Computed values

PBEsol on rescaled r2SCAN geometries run on W [Pm-3n, no. 223], I at a vacancy trap site, the lowest of the inequivalent W sites, vacancies in equilibrium, under 1 bar of I2, if no compound forms (remark: not checked against measurements) finished: log₁₀ solubility of I (I/host atomic ratio) at 100 °C = -62.9, log₁₀ solubility of I (I/host atomic ratio) at 400 °C = -37.0, log₁₀ solubility of I (I/host atomic ratio) at 800 °C = -24.9